Simulation summary

Crystal	System	Functional	Remark	Result
methylated amorphous SiO2 as a model for SiOCH, with 2.8 Si–CH3 nm⁻² and 1.4 OH nm⁻²	reaction triazole → C2H2N3* + H* (by N-H scission, opening one of the surface's Si-O bonds; triazole = 1,2,4-triazole), surface cell area 1.45 nm²	optB88-vdW//r²SCAN+rVV10	not checked against measurements; one patch of a glass that a learned potential made; the slab may have a lower form	energy change of reaction from isolated reactants to adsorbed products 0.34 eV
reaction dmap* → CH3N(CH3)CH2CH(CH2)O* + H* on Al-terminated θ-CuAl2(001)	dmap: 1-dimethylamino-2-propoxide	optB88-vdW//rev-vdW-DF2	not checked against measurements; the surface itself rearranges	reaction energy at infinite separation of the adsorbed species 0.15 eV
CH2CHCH2 + O → CH2CCH2 + OH reaction with all species adsorbed on Ir(111)	-	optB88-vdW//rev-vdW-DF2	not checked against measurements	reaction energy at infinite separation of the adsorbed species 0.27 eV
reaction CH3C(CH2)C(CH3)CH3* → dmbd* + H* on Ru(0001)	dmbd: 2,3-dimethylbutadiene	rev-vdW-DF2	not checked against measurements	reaction energy at infinite separation of the adsorbed species -0.63 eV
hydroxylated monoclinic ZrO2(-111), with 4.5 bridging OH per nm²	reaction O-H* + MoO2Cl2 → O-MoO2Cl* + HCl at a full inhibitor layer of butanal (bound by butanal + H* → C4H9O*; 3.0 per nm²), less one molecule per cell,, 1.33 nm² cell	rev-vdW-DF2//r²SCAN+rVV10	not checked against measurements; other bonds change too	overall reaction energy, separated reactants to separated products -0.57 eV
clean Mo(110) surface	reaction Ru(EtCp)(dmpd) → C14H19Ru* + H* (by C-H scission; Ru(EtCp)(dmpd) = (2,4-dimethylpentadienyl)(ethylcyclopentadienyl)ruthenium), surface cell area 1.12 nm²	rev-vdW-DF2//r²SCAN+rVV10	not checked against measurements	energy change of reaction from isolated reactants to adsorbed products -3.95 eV
cleavage of adsorbed C2H6 into adsorbed C2H5 and one H adatom on the Si-terminated (021) face of TiSi2 in the C49 structure (lattice constants ordered a < c < b)	-	r²SCAN+rVV10//rev-vdW-DF2	not checked against measurements	reaction energy at infinite separation of the adsorbed species -0.70 eV
CCHCHC + O → CCHCC + OH reaction with all species adsorbed on Rh(211)	-	r²SCAN+rVV10//rev-vdW-DF2	not checked against measurements; the slab's lower magnetic state isn't used	reaction energy at infinite separation of the adsorbed species 0.45 eV
the reaction COH* → CO* + H* on Si-terminated PtSi(011) (axes b < a < c)	-	RPBE//rev-vdW-DF2	not checked against measurements; the surface itself rearranges	reaction energy at infinite separation of the adsorbed species -1.28 eV
the reaction CH3CH2CH2CH* → CH3CH2CH2C* + H* on Si-terminated HfSi(210) (axes b < c < a)	-	optB88-vdW//rev-vdW-DF2	not checked against measurements	reaction energy at infinite separation of the adsorbed species 0.40 eV
cyclo[CH(O)CH2CH2CHCHCH](ads) + O(ads) → cyclo[CCHCH(O)CH2CH2CH](ads) + OH(ads) on W(110)	-	r²SCAN+rVV10//rev-vdW-DF2	not checked against measurements	reaction energy at infinite separation of the adsorbed species 0.71 eV
GeS2 glass	reaction Ge-S + H2O → Ge-OH + H-S of one molecule with one Ge-S bond, avg. over 3 typical bond sites	r²SCAN on r²SCAN+rVV10 geometries	the same calculation in r2SCAN+rVV10 missed its lab check on reaction energies; a learned potential made the glass	product-state energy with the free molecule plus empty glass as the zero of energy (negative = more stable) 0.52 eV
SiF2N(CH3)2* → SiFN(CH3)2* + F* on the Si-terminated NbSi2(10-12) surface	-	rev-vdW-DF2	not checked against measurements	reaction energy at infinite separation of the adsorbed species 0.45 eV
CCHCHCC* → CHCHCC* + C* on Al/Co-terminated CoAl(110)	-	r²SCAN+rVV10//rev-vdW-DF2	not checked against measurements; the slab's lower magnetic state isn't used	reaction energy at infinite separation of the adsorbed species 0.58 eV
bare Si(001)-2×1 surface	reaction SiH3Cl(g) → SiH3* + Cl* (dissociative adsorption; the two halves go to facing atoms of two dimer rows) at whichever two nearby dimer atoms give the lowest path (bare Si and bare Si), 2.36 nm² supercell	HSE06-D3(BJ)//r²SCAN+rVV10	not checked against measurements; a state with two lone dangling bonds may have a lower, spin-polarized form	E_rxn (product vs. separated reactants) -2.11 eV
the reaction SiF3N(CH3)2* → SiF2N(CH3)2* + F* on Si-terminated CoSi2(111)	-	optB88-vdW//rev-vdW-DF2	not checked against measurements	reaction energy at infinite separation of the adsorbed species -0.60 eV